crystal & space group & theory & electron effective mass along an axis tilted 19 degrees from [1−1−1] [m0] & electron effective mass along an axis tilted 3 degrees from [1−11] [m0] & electron effective mass along an axis tilted 18 degrees from [110] [m0] \\
\hline
triclinic IrSi3P3 & P1, triclinic & DFT (r2SCAN) & 0.27 & 0.37 & 1.9 \\